Computed values

InBiH6 (P4/mmm), neutral bismuth vacancy, 32-atom cell, μ_i = μ_i(pure element) by DFT (PBEsol) -> formation energy 1.3 eV
CrNaSe2 (R-3m), magnesium substituting for chromium, 25% Mg substitution by DFT-LDA (remark: doubtful: the moment doesn't fit the electron count, so bands are partly filled on this k-mesh) -> net spin moment of the cell 8.194 μB, largest spin moment on one atom 2.707 μB
CoFe2Mn2 (C2/m), (1 0 0) surface, 11.5 Å slab by r2SCAN meta-GGA -> net magnetic moment 2.4 μB per atom
ZrTiSi2Ge2 (P2) by DFT (PBEsol) -> volume 16 Å³ per atom